{"compound": "ordered GaSe0.5S0.5", "space_group": "C2/m, no. 12", "method": "HSE06+D3", "mean Se–neighbor distance (3 nearest neighbors) [Å]": 2.448}
{"compound": "NaAg4Cl5", "space_group": "I4/mmm", "system": "+0.75% uniaxial strain along [001]", "method": "DFT-r2SCAN", "remark": "without LO-TO splitting", "highest-frequency Γ mode without LO–TO splitting [1/cm]": 195}
{"compound": "ZnIn2TiO6", "space_group": "R3, no. 146", "system": "-4.5% uniaxial strain along [0001]", "method": "SevenNet-l3i5 (machine-learned potential)", "volume per atom [Å³ per atom]": 11.9}
{"compound": "Hf2AgCu", "space_group": "P4mm, no. 99", "method": "PET-MAD-S 1.6 (machine-learned potential)", "remark": "without LO-TO splitting", "highest-frequency Γ mode without LO–TO splitting [1/cm]": 166}
{"compound": "TiOs2Sn", "space_group": "Fm-3m, no. 225", "system": "on the lattice of TiOs2Ge", "method": "HLE17", "density of states within about 0.2 eV of the Fermi energy [states/eV per atom]": 0.041}
{"compound": "CsRb2ReO4", "space_group": "I-4, no. 82", "system": "+1.6% biaxial strain in the (001) plane", "method": "OFR2", "calculated VBM–CBM gap [eV]": 2.10}
{"compound": "Cu4Ni2Sn3Sb3", "space_group": "R32, no. 155", "system": "+2% biaxial strain in the (11-20) plane", "method": "DFT-PBEsol", "volume per atom [Å³ per atom]": 18.2}
{"compound": "NaCl-type gallium(III) nitride", "system": "+4.5% biaxial strain in the (110) plane", "method": "AM05", "lowest q = 0 optical phonon frequency ν_opt (minus sign if imaginary) [1/cm]": -154.2}
{"compound": "Cr7Ge", "space_group": "Pm-3, no. 200", "method": "PET-OMat-S (machine-learned potential)", "lowest q = 0 optical phonon frequency ν_opt (minus sign if imaginary) [1/cm]": 152.2}
{"compound": "gallium niobate", "space_group": "F-43m, no. 216", "system": "-0.75% uniaxial strain along [110]", "method": "DFT-r2SCAN", "remark": "without LO-TO splitting", "highest-frequency Γ mode without LO–TO splitting [1/cm]": 1033}
{"compound": "PbSi3", "space_group": "C2/m, no. 12", "method": "DFT-PBEsol", "remark": "without LO-TO splitting", "highest-frequency Γ mode without LO–TO splitting [1/cm]": 496}
{"compound": "Hf2ZrGa3Al6", "space_group": "Fmmm, no. 69", "system": "+1.6% biaxial strain in the (001) plane", "method": "optB88-vdW", "calculated VBM–CBM gap [eV]": 0.00}
{"compound": "MoSTe", "space_group": "R3m, no. 160", "system": "-1% biaxial strain in the (0001) plane", "method": "GW (G0W0@r2SCAN)", "calculated VBM–CBM gap [eV]": 0.85}
{"compound": "phosphorus pentaselenide", "space_group": "Fdd2, no. 43", "system": "on the lattice of As2Se5", "method": "DFT-PBEsol", "average nearest-neighbor distance [Å]": 2.298, "P-site bond length averaged over the 3 nearest neighbours [Å]": 2.300}
{"compound": "Cu3TaS3Te", "space_group": "R3m, no. 160", "method": "DD-RSH-CAM", "calculated VBM–CBM gap [eV]": 2.96}
{"compound": "Cd2Hg2ZnSe5", "space_group": "R3m, no. 160", "method": "DFT (LDA)", "volume per atom [Å³ per atom]": 26.5}
{"compound": "Ti7GaN2", "space_group": "Fm-3m", "method": "DFT-r2SCAN", "volume per atom [Å³ per atom]": 14.1}
{"compound": "Ca2SeH2", "space_group": "I4/mmm", "system": "on the lattice of Sr2SeH2", "method": "DFT-HSE06", "lowest q = 0 optical phonon frequency ν_opt (minus sign if imaginary) [1/cm]": 17.06}
{"compound": "Pd7Tl", "space_group": "I4/mmm", "method": "DFT-HSE06", "remark": "without LO-TO splitting", "highest-frequency Γ mode without LO–TO splitting [1/cm]": 197}
{"compound": "magnesium gallate", "space_group": "R3m, no. 160", "method": "DD-RSH-CAM", "calculated VBM–CBM gap [eV]": 6.11}
{"compound": "Zr3PtPd2Al3", "space_group": "P-62m, no. 189", "method": "SevenNet-0 (machine-learned potential)", "lowest q = 0 optical phonon frequency ν_opt (minus sign if imaginary) [1/cm]": 58.17}
{"compound": "SrPbO2", "space_group": "P4mm, no. 99", "method": "DFT-PBEsol", "remark": "doubtful: it includes the strain energy of another functional's geometry", "mixing energy relative to PbO and SrO in the P4/nmm structure [meV/atom]": -9.555}
{"compound": "FeIr7", "space_group": "Fm-3m, no. 225", "system": "at 20 GPa", "method": "PBEsol+DMFT", "remark": "not the ground state", "calculated VBM–CBM gap [eV]": 0.00}
{"compound": "YN2", "space_group": "C2/c, no. 15", "method": "BLYP", "formation enthalpy [eV/atom]": -0.80}
{"compound": "Ti7InN2", "space_group": "Fm-3m, no. 225", "method": "DFT-PBEsol", "lowest q = 0 optical phonon frequency ν_opt (minus sign if imaginary) [1/cm]": 94.95}
{"compound": "Ba2Rh2Zn", "space_group": "R-3m, no. 166", "system": "-1.6% biaxial strain in the (0001) plane", "method": "TASK", "density of states within about 0.2 eV of the Fermi energy [states/eV per atom]": 0.533}
{"compound": "La2CuAuZn4Sn2", "space_group": "Amm2, no. 38", "method": "DFT-r2SCAN", "density of states within about 0.4 eV of the Fermi energy [states/eV per atom]": 0.383, "maximum zone-centre phonon frequency ω_max of the modelled cell [1/cm]": 226.4}
{"compound": "LuTiSi", "space_group": "P4/nmm, no. 129", "system": "on the lattice of LuTiGe", "method": "WC", "density of states within about 0.2 eV of the Fermi energy [states/eV per atom]": 0.890}
{"compound": "Cs2PbF6", "space_group": "P-3m1, no. 164", "system": "at 6 GPa", "method": "DFT-r2SCAN", "remark": "without LO-TO splitting", "highest-frequency Γ mode without LO–TO splitting [1/cm]": 531}
{"compound": "BaMgNF", "space_group": "P4/nmm, no. 129", "method": "DFT-r2SCAN", "volume per atom [Å³ per atom]": 16.9}
{"compound": "Ir2Cu2Ni", "space_group": "R-3m", "system": "on the lattice of Ir2Cu2Pd", "method": "HSE03", "calculated VBM–CBM gap [eV]": 0.00}
{"compound": "BaLaAuO4", "space_group": "I4mm", "system": "on the lattice of BaLaCuO4", "method": "DFT-r2SCAN", "density of states within about 0.2 eV of the Fermi energy [states/eV per atom]": 0.296}